Computed values

r2SCAN meta-GGA run on AuCuGa2Se4 (I-4), lattice fixed to that of CuAgGa2Se4 finished: ⟨dNN⟩ = 2.454 angstrom, average Au-site bond length (4 nearest neighbors) = 2.595 angstrom
DFT (PBEsol) run on O5SnTe (Amm2), lattice fixed to that of SnWO5 finished: ⟨dNN⟩ = 1.905 angstrom, average Te-site bond length (6 nearest neighbors) = 1.923 angstrom
r2SCAN+rVV10 run on hexagonal BN, +3% biaxial strain in (0001), no Poisson relaxation finished: ⟨dNN⟩ = 1.487 angstrom, shortest N–neighbor distance in the first coordination shell = 1.487 angstrom, longest N bond length in the first coordination shell = 1.487 angstrom
DFT (PBE) run on TiYZr2 (P3m1), -1.5% biaxial strain in (0001), no Poisson relaxation finished: ⟨dNN⟩ = 3.057 angstrom, shortest Zr–neighbor distance in the first coordination shell = 2.969 angstrom, longest Zr bond length in the first coordination shell = 3.412 angstrom